DFT results

Q: What does HSE06 give for InGa2Sn (#123) (remark: doubtful)?
A: The mean magnitude of the group velocity on the Fermi surface is 12.18 10⁵ m/s.

Task: estimate the PBEsol result for AsCu3 (#221) (at 3 GPa) (remark: doubtful).
Answer: mean magnitude of the group velocity on the Fermi surface 9.522 10⁵ m/s

Task: estimate the r2SCAN result for L12 TiPt3 (#221).
Answer: mean magnitude of the group velocity on the Fermi surface 2.656 10⁵ m/s, direction-averaged Drude plasma frequency 2.504 eV and ρ0λ averaged over transport directions 37.36 10⁻¹⁶ Ω m²

Q: What does HSE03+SOC give for Ti2MoNi (#123) (remark: doubtful)?
A: The mean magnitude of the group velocity on the Fermi surface is 3.606 10⁵ m/s.

Task: estimate the WC result for AgGa3 (#123) (remark: doubtful).
Answer: mean magnitude of the group velocity on the Fermi surface 10.12 10⁵ m/s

Q: What does SCAN give for In2Al (#123) (remark: doubtful)?
A: The mean magnitude of the group velocity on the Fermi surface is 9.814 10⁵ m/s.

Q: What does r2SCAN give for L12 Ni3Ge (-4.5% biaxial (111) strain at constant perpendicular cell length)?
A: The mean magnitude of the group velocity on the Fermi surface is 1.692 10⁵ m/s, the strain energy per atom is 83.99 meV atom⁻¹ and the avg. in-plane stress (+ = tension) is -30.86 GPa.

Q: What does MS0 give for AuSnBi (#216)?
A: The mean magnitude of the group velocity on the Fermi surface is 7.211 10⁵ m/s.

Q: What does TM give for Ca2Au (#139) (in the Ca2Rh lattice)?
A: The mean magnitude of the group velocity on the Fermi surface is 4.901 10⁵ m/s.

Task: estimate the rev-vdW-DF2 result for In2CuAg (#6) (remark: doubtful).
Answer: mean magnitude of the group velocity on the Fermi surface 10.12 10⁵ m/s

Q: What does HSE06 give for Hf2CdC (#166) (remark: doubtful)?
A: The mean magnitude of the group velocity on the Fermi surface is 5.463 10⁵ m/s.

Q: What does LDA give for CaCu2Sn (#166) (remark: doubtful)?
A: The mean magnitude of the group velocity on the Fermi surface is 7.952 10⁵ m/s.